Computed values

Neutral Mo$_{\mathrm{S}}$ (site 2 of 3) in VMo$_3$S$_6$Se$_2$ (P-6m2, hexagonal) (36 atoms per supercell, pure elements as reference) was studied in SevenNet-l3i5 (machine-learned potential) (remark: doubtful: it includes the strain energy of another functional's geometry), where its ΔE$_f$ equals 4.08 eV.

Within MACE-MPA-0+D3(BJ) (machine-learned potential), In$_3$GaSbP$_2$As (Cm, monoclinic) is found to have an average volume per atom of 27.2 Å³/atom.

Within BEEF-vdW, Hf₂NbWC₄ (P1̄, triclinic) is found to have a DOS within ~0.4 eV of E$_F$ of 0.320 states/eV per atom.

AlGa$_2$PAs$_2$ (010) (Imm2, orthorhombic) (5.9 Å thick film) was studied in PBEsol, where its ionization energy equals 5.40 eV.

Zr$_2$B (11-20) (R3m, rhombohedral) (4.8 Å thick film) was studied in HSE06 (remark: doubtful: the cells may differ in a second way, such as a distortion that only some of them made, so their differences needn't come from the stated change), where its DOS within ~0.2 eV of E$_F$ equals 0.730 states/eV per atom.

CuPdBa$_2$P$_2$ (P-6m2, hexagonal) was studied in HSE06, where its calculated band gap equals 0.00 eV.

Mo$_4$VTa$_5$ (110) (P4/mmm, tetragonal) (9.0 Å thick film) was studied in r2SCAN+SOC, where its DOS within ~0.2 eV of E$_F$ equals 0.902 states/eV per atom.

When SrO (Fm-3m) is measured, the electron affinity is 1 eV. Within r2SCAN, the (10-11) surface plane of strontium monoxide (SrO) (P6$_3$/mmc, hexagonal) (11.9 Å thick film) is found to have an E$_{vac}$ − E$_{CBM}$ of 2.41 eV.

Within LDA, GaMgAs (100) (C2, monoclinic) (11.1 Å thick film) is found to have an E$_{vac}$ − E$_{CBM}$ of 4.35 eV.

Within PET-MAD-S 1.6 (machine-learned potential), neutral Va$_{\mathrm{Pt}}$ (site 1 of 5) in Al$_3$Pt$_{12}$Nb (P4/mmm, tetragonal) (32 atoms per supercell, pure elements as reference) is found to have a ΔE$_f$ of 1.98 eV.

Within BLYP, MnCu$_4$Se$_4$ (001) (I-42m, tetragonal) (11.1 Å thick film) (remark: doubtful: it includes the strain energy of another functional's geometry) is found to have a surface formation energy of 0.37 J m⁻².

S$_{\mathrm{F}}$ (site 1 of 2) in Li$_5$HF$_4$ (R-3m, rhombohedral) (substituted fraction x = 1/16) was studied in PBEsol, where its net spin magnetisation per cell equals 1 μ_B and its highest spin moment of any atom equals 0.415 μ_B.